Computed values

Q: What does DFT-r2SCAN give for an O atom (bonded to 1 In, 2 Ga and 1 Zn; 2.58 Å from the defect) at an O vacancy holding one H (charge -1; as H on metal; the missing O was bonded to 1 In, 1 Ga and 1 Zn; nearest metals In at 1.5 Å, Ga at 1.6 Å, Ga at 2.6 Å, Ga at 3.5 Å and Ga at 3.6 Å) in am-InGaZnO4 (remark: such values missed their lab check; a learned potential made the glass; the structure isn't a minimum in HSE06; metals trap two of the electrons, and in HSE06 such forms are almost never as stable as charge +1)?
A: The ¹⁷O quadrupolar coupling constant C_Q is 2.75 MHz and the asymmetry ηQ of the quadrupole coupling tensor is 0.52.